rev-vdW-DF2//r2SCAN+rVV10 gives the reaction MoCl5 → MoCl4* + Cl* on a-SiO2 with 4.1 F/nm² (1.45 nm² cell) (remark: r2SCAN+rVV10 missed its lab check on barriers; one patch of a glass that a learned potential made; the slab has a lower form) a barrier height measured from the adsorbed state of 2.60 eV and an apparent barrier (transition state vs. separated reactants) of 2.08 eV.